Calculated properties

titanium (Ti) (space group P6_3/mmc, No. 194), nitrogen atoms inserted at random interstitial positions, c = 6.2/100 per lattice site, no phonons, direction-averaged by LDA + Kubo-Greenwood on PBEsol geometries (remark: not checked against measurements; the extrapolation to zero broadening is over 20% unsure) -> residual resistivity ρ0 65.9 micro-ohm cm, specific residual resistivity of the defects ρ0/c 11 μΩ cm per % of sites
the gas-phase reaction Mo(OtBu)6 + H2O → Mo(OH)(OtBu)5 + tBuOH by transition-state theory on r2SCAN-D4//PBE0-D3(BJ) (remark: not checked against measurements; the barrier from the reactants' complex may be much higher) -> log10(k′/s⁻¹), with k′ the pseudo-first-order rate constant at 100 Pa co-reactant and 200 °C -15.7, log10(k′/s⁻¹), with k′ the pseudo-first-order rate constant at 100 Pa co-reactant and 300 °C -12.7, log10(k′/s⁻¹), with k′ the pseudo-first-order rate constant at 100 Pa co-reactant and 400 °C -10.6